First-principles data

| Compound | Space group | System | Theory | Remark | Result |
|---|---|---|---|---|---|
| beta-UCdO4 | - | neutral U_Cd center, vs. pure elements, 24 atoms/cell | hybrid DFT (HSE06) | doubtful: it includes the strain energy of another functional's geometry | formation energy -7.86 eV |
| (110) ordered AlP0.5Sb0.5 surface | No. 122 | 8.2 Å thick film | DFT (r2SCAN) | - | ionization potential 5.48 eV |
| CaAuZn3 | I4mm | (100) surface, 8.1 Å film | DFT (r2SCAN) | - | mean distance to the nearest neighbour 2.633 Å; distance between the film's outermost nuclei 6.211 Å; shortest distance between two atoms 2.502 Å |
| MnCoSe2 | P-4m2 | sheet, 1 layer | MVS | doubtful | work function 5.51 eV |